First-principles data

1. tetragonal Au$_5$Ag$_4$Mn (P4/mmm): r²SCAN average net Bader charge per Mn atom 1.04 e, average net Bader charge per Ag atom 0.21 e, average net Bader charge per Au atom -0.37 e
2. hexagonal AgBaSb (P$\bar{6}$m2): r2SCAN+rVV10 average net Bader charge per Ba atom 1.33 e, average net Bader charge per Ag atom -0.38 e, average net Bader charge per Sb atom -0.95 e
3. Ni2AsS2 (P63/mmc): r2SCAN+rVV10 average net Bader charge per Ni atom 0.42 e, average net Bader charge per As atom 0.06 e, average net Bader charge per S atom -0.45 e
4. orthorhombic Rh$_2$LaSrO$_6$ (Pmn2$_1$): r²SCAN average net Bader charge per Sr atom 1.62 e, average net Bader charge per La atom 2.16 e, average net Bader charge per Rh atom 1.47 e, average net Bader charge per O atom -1.12 e
5. orthorhombic HgCeSr$_2$S$_5$ (Cmc2$_1$): r2SCAN+rVV10 average net Bader charge per Sr atom 1.56 e, average net Bader charge per Ce atom 1.94 e, average net Bader charge per Hg atom 0.48 e, average net Bader charge per S atom -1.11 e
6. tetragonal Pd$_4$MnCa$_2$As$_3$ (P$\bar{4}$m2): r²SCAN average net Bader charge per Ca atom 1.44 e, average net Bader charge per Mn atom 0.82 e, average net Bader charge per Pd atom -0.56 e, average net Bader charge per As atom -0.49 e
7. orthorhombic GaMgSi (Pnma): r²SCAN average net Bader charge per Mg atom 1.58 e, average net Bader charge per Ga atom -0.22 e, average net Bader charge per Si atom -1.36 e
8. LaY2Pd (Pnma): r²SCAN average net Bader charge per La atom 0.79 e, average net Bader charge per Y atom 0.85 e, average net Bader charge per Pd atom -2.49 e
9. orthorhombic Sr$_8$Si$_{11}$ (Imm2): r²SCAN average net Bader charge per Sr atom 1.31 e, average net Bader charge per Si atom -0.95 e
10. trigonal Mn$_2$TlCs$_3$Br$_9$ (P$\bar{3}$m1): r2SCAN+U+rVV10 average net Bader charge per Cs atom 0.87 e, average net Bader charge per Tl atom 0.86 e, average net Bader charge per Mn atom 1.36 e, average net Bader charge per Br atom -0.69 e
11. monoclinic PdCuTe$_4$ (P2/m): r2SCAN+rVV10 average net Bader charge per Cu atom 0.23 e, average net Bader charge per Pd atom -0.15 e, average net Bader charge per Te atom -0.02 e
12. orthorhombic IrNiCoV (Pmmm): r²SCAN average net Bader charge per V atom 1.24 e, average net Bader charge per Co atom 0.02 e, average net Bader charge per Ni atom -0.21 e, average net Bader charge per Ir atom -1.05 e
13. monoclinic Ga$_2$PdBa$_8$ (C2/m): r2SCAN+rVV10 average net Bader charge per Ba atom 0.68 e, average net Bader charge per Pd atom -1.63 e, average net Bader charge per Ga atom -1.91 e
14. tetragonal Be$_3$MnTi$_4$ (P4/mmm): r²SCAN average net Bader charge per Ti atom 1.04 e, average net Bader charge per Mn atom -1.45 e, average net Bader charge per Be atom -0.90 e
15. KCuPaS3 (Cmcm): r²SCAN average net Bader charge per K atom 0.84 e, average net Bader charge per Cu atom 0.43 e, average net Bader charge per Pa atom 2.19 e, average net Bader charge per S atom -1.16 e
16. Mg2HgTe3 (Cc): r2SCAN+rVV10 average net Bader charge per Mg atom 1.60 e, average net Bader charge per Hg atom 0.20 e, average net Bader charge per Te atom -1.13 e
17. BaNi2Sc8O15 (Cmc21): r2SCAN+U average net Bader charge per Ba atom 1.64 e, average net Bader charge per Ni atom 1.26 e, average net Bader charge per Sc atom 2.07 e, average net Bader charge per O atom -1.38 e
18. triclinic C$_{15}$H$_{18}$ClIN$_2$O$_2$Pt (P$\bar{1}$): r2SCAN+rVV10 average net Bader charge per Cl atom -0.51 e
19. orthorhombic Cs$_8$Sb$_2$Se (Immm): r2SCAN+rVV10 average net Bader charge per Cs atom 0.66 e, average net Bader charge per Sb atom -1.88 e, average net Bader charge per Se atom -1.49 e
20. orthorhombic AuK$_5$O$_2$At$_2$ (Pbam): r2SCAN+rVV10 average net Bader charge per K atom 0.80 e, average net Bader charge per Au atom 0.07 e, average net Bader charge per O atom -1.25 e, average net Bader charge per At atom -0.77 e
21. Ba3Ru2OsO9 (R-3m): r²SCAN average net Bader charge per Ba atom 1.63 e, average net Bader charge per Ru atom 1.62 e, average net Bader charge per Os atom 2.09 e, average net Bader charge per O atom -1.14 e
22. trigonal ZnIrTi (P$\bar{3}$m1): r²SCAN average net Bader charge per Ti atom 1.52 e, average net Bader charge per Ir atom -1.68 e, average net Bader charge per Zn atom 0.16 e
23. tetragonal Au$_9$MnMg$_2$ (P4/mmm): r²SCAN average net Bader charge per Mg atom 1.65 e, average net Bader charge per Mn atom 1.08 e, average net Bader charge per Au atom -0.49 e
24. monoclinic SnCaBa$_2$S$_4$ (P2/m): r2SCAN+rVV10 average net Bader charge per Ba atom 1.44 e, average net Bader charge per Ca atom 1.54 e, average net Bader charge per Sn atom 1.05 e, average net Bader charge per S atom -1.36 e